decomposition of surface-bound HCN to surface-bound CN and hydrogen adatom on Cu(111) by harmonic transition-state theory on rev-vdW-DF2 (remark: this method missed its lab check on barriers) → log10 of the rate constant of the forward reaction in s⁻¹ at 200 °C 4.5, log10 of the rate constant of the forward reaction in s⁻¹ at 300 °C 6.0, log10 of the rate constant of the forward reaction in s⁻¹ at 400 °C 7.0, log10 of the site-normalized backward rate constant in s⁻¹ at unit coverages, 300 °C 2.4, log10 of the probability of reaction per surface impingement from the gas at 300 °C -6.1
cyclo[CH2CH2CH2CH2CH2]* → cyclo[CH2CH2CH2CH2CH]* + H* on W(110) by harmonic transition-state theory on r2SCAN+rVV10//rev-vdW-DF2 (remark: the same calculation in rev-vdW-DF2 missed its lab check on barriers) → log10 of the rate constant of the forward reaction in s⁻¹ at 200 °C 7.8, log10 of the rate constant of the forward reaction in s⁻¹ at 300 °C 8.6, log10 of the rate constant of the forward reaction in s⁻¹ at 400 °C 9.2, log10 of the site-normalized backward rate constant in s⁻¹ at unit coverages, 300 °C -0.4, log10 of the probability of reaction per surface impingement from the gas at 300 °C -1.4
Ru(CH2CHCH2)* + O* → Ru(CH2CHCH)* + OH* on Ru(0001) by harmonic transition-state theory on RPBE//rev-vdW-DF2 → log10 k_fwd (s⁻¹ per site, unit coverages) at 200 °C -5.3, log10 k_fwd (s⁻¹ per site, unit coverages) at 300 °C -2.2, log10 k_fwd (s⁻¹ per site, unit coverages) at 400 °C 0.0, log10 of the site-normalized backward rate constant in s⁻¹ at unit coverages, 300 °C 5.8
the reaction MoO2(C2H5)Cl* → MoO2(C2H4)Cl* + H* on Mo(110) by harmonic transition-state theory on optB88-vdW//rev-vdW-DF2 (remark: the same calculation in rev-vdW-DF2 missed its lab check on barriers) → log10 of the rate constant of the forward reaction in s⁻¹ at 200 °C 6.0, log10 of the rate constant of the forward reaction in s⁻¹ at 300 °C 7.2, log10 of the rate constant of the forward reaction in s⁻¹ at 400 °C 8.0, log10 of the site-normalized backward rate constant in s⁻¹ at unit coverages, 300 °C 1.6
CH3N(C)CH2CO* dissociation into CH3N(C)CH2* and CO* on Ni(111) by harmonic transition-state theory on RPBE//rev-vdW-DF2 → log10 of the rate constant of the forward reaction in s⁻¹ at 200 °C 9.1, log10 of the rate constant of the forward reaction in s⁻¹ at 300 °C 10.0, log10 of the rate constant of the forward reaction in s⁻¹ at 400 °C 10.6, log10 of the site-normalized backward rate constant in s⁻¹ at unit coverages, 300 °C 5.5
surface reaction Al(C2H5)2Cl_ads → Al(C2H5)Cl_ads + C2H5_ads at the Al/Ir-terminated (110) surface of IrAl by harmonic transition-state theory on optB88-vdW//rev-vdW-DF2 (remark: the same calculation in rev-vdW-DF2 missed its lab check on barriers) → log10 of the rate constant of the forward reaction in s⁻¹ at 200 °C 12.1, log10 of the rate constant of the forward reaction in s⁻¹ at 300 °C 12.2, log10 of the rate constant of the forward reaction in s⁻¹ at 400 °C 12.2, log10 of the site-normalized backward rate constant in s⁻¹ at unit coverages, 300 °C 8.4, log10 of the probability of reaction per surface impingement from the gas at 300 °C 0.0
the reaction AlH3Cl* + CoCl* → AlH2Cl* + CoHCl* on Al/Co-terminated CoAl(110) by harmonic transition-state theory on optB88-vdW//rev-vdW-DF2 (remark: the same calculation in rev-vdW-DF2 missed its lab check on barriers; the program warned about an electronic state) → log10 k_fwd (s⁻¹ per site, unit coverages) at 200 °C -1.5, log10 k_fwd (s⁻¹ per site, unit coverages) at 300 °C 1.0, log10 k_fwd (s⁻¹ per site, unit coverages) at 400 °C 2.9, log10 of the site-normalized backward rate constant in s⁻¹ at unit coverages, 300 °C -3.6
elementary step MoO2(NH3)Cl* → MoO2(NH3)* + Cl* on β-Mo2N(001) (Mo/N termination) by harmonic transition-state theory on r2SCAN+rVV10//rev-vdW-DF2 (remark: the same calculation in rev-vdW-DF2 missed its lab check on barriers; the barrier may be too low, as DFT didn't follow the whole path) → log10 of the rate constant of the forward reaction in s⁻¹ at 200 °C 7.6, log10 of the rate constant of the forward reaction in s⁻¹ at 300 °C 8.5, log10 of the rate constant of the forward reaction in s⁻¹ at 400 °C 9.1, log10 of the site-normalized backward rate constant in s⁻¹ at unit coverages, 300 °C 4.6
the reaction MoH(Cp)* → Mo(Cp)* + H* on Si-terminated hexagonal MoSi2(10-11) by harmonic transition-state theory on r2SCAN+rVV10//rev-vdW-DF2 (remark: the same calculation in rev-vdW-DF2 missed its lab check on barriers) → log10 of the rate constant of the forward reaction in s⁻¹ at 200 °C 5.9, log10 of the rate constant of the forward reaction in s⁻¹ at 300 °C 7.3, log10 of the rate constant of the forward reaction in s⁻¹ at 400 °C 8.2, log10 of the site-normalized backward rate constant in s⁻¹ at unit coverages, 300 °C 6.3
acac(ads) → CH3C(O)CC(CH3)O(ads) + H(ads) on NiAl(110) with mixed Al/Ni termination, acac: acetylacetonate by harmonic transition-state theory on r2SCAN+rVV10//rev-vdW-DF2 (remark: the same calculation in rev-vdW-DF2 missed its lab check on barriers) → log10 of the rate constant of the forward reaction in s⁻¹ at 200 °C 7.8, log10 of the rate constant of the forward reaction in s⁻¹ at 300 °C 8.5, log10 of the rate constant of the forward reaction in s⁻¹ at 400 °C 9.1, log10 of the site-normalized backward rate constant in s⁻¹ at unit coverages, 300 °C 6.7
reaction cyclo[CH(SiI3)CHCHCHCH]* → cyclo[CH(SiI2)CHCHCHCH]* + I* on Si-terminated C49-TiSi2(021) (axes a < c < b) by harmonic transition-state theory on optB88-vdW//rev-vdW-DF2 (remark: the same calculation in rev-vdW-DF2 missed its lab check on barriers) → log10 of the rate constant of the forward reaction in s⁻¹ at 200 °C 7.7, log10 of the rate constant of the forward reaction in s⁻¹ at 300 °C 8.6, log10 of the rate constant of the forward reaction in s⁻¹ at 400 °C 9.2, log10 of the site-normalized backward rate constant in s⁻¹ at unit coverages, 300 °C 1.3, log10 of the probability of reaction per surface impingement from the gas at 300 °C -0.1
surface step SiH(ads) → H(ads) + Si(ads) on NbSi2(10-12) with Si termination by harmonic transition-state theory on r2SCAN+rVV10//rev-vdW-DF2 (remark: the same calculation in rev-vdW-DF2 missed its lab check on barriers) → log10 of the rate constant of the forward reaction in s⁻¹ at 200 °C 4.4, log10 of the rate constant of the forward reaction in s⁻¹ at 300 °C 6.0, log10 of the rate constant of the forward reaction in s⁻¹ at 400 °C 7.2, log10 of the site-normalized backward rate constant in s⁻¹ at unit coverages, 300 °C 6.1